According to r2SCAN meta-GGA, substitutional chromium in germanium (Ge) (total magnetic moment 2 μB for q = 0 and 3 μB for q = -1) (remark: may be a broken-symmetry spin state; the carrier changes its orbital on the way; from an extrapolated curve; such barriers missed their lab check, and real ones can be far lower) has a ΔEb for electron capture, q = 0 (classical, from potential energy curves along the configuration coordinate) of 0.00 eV and a classical activation energy for hole capture at charge -1, from the CC diagram of 0.11 eV.
At the r2SCAN meta-GGA level, tin incorporated on the hafnium sublattice in m-hafnium oxide (total magnetic moment 1 μB for q = -1 and 0 μB for q = -2) (remark: one charge is never the lowest (negative U); the host also self-traps holes; such barriers missed their lab check, and real ones can be far lower) shows a classical activation energy for hole capture at charge -2, from the CC diagram of 1.72 eV and a hole capture barrier from Marcus theory (initial charge state -2) of 1.60 eV.
According to HSE06 hybrid DFT, a carbon divacancy in 4H-silicon carbide (hk configuration on C sites, total magnetic moment 0 μ_B for q = +2 and 1 μ_B for q = +1) (remark: from an extrapolated curve; such barriers missed their lab check, and real ones can be far lower) has a ΔEb for electron capture, q = +2 (classical, from potential energy curves along the configuration coordinate) of 0.83 eV.
According to HSE06 hybrid DFT, an oxygen vacancy defect in monoclinic gallium oxide (3-fold Ga-coordinated O site, mean distance 1.91 Å, total magnetic moment 0 μB for q = +2 and 1 μB for q = +1, metastable configuration for q = +2) (remark: one charge is never the lowest (negative U); one vibration describes it poorly; from an extrapolated curve; such barriers missed their lab check, and real ones can be far lower) has a ΔEb for electron capture, q = +2 (classical, from potential energy curves along the configuration coordinate) of 0.21 eV and a ΔEb for e⁻ capture (Marcus), initial charge state +2 of 0.12 eV.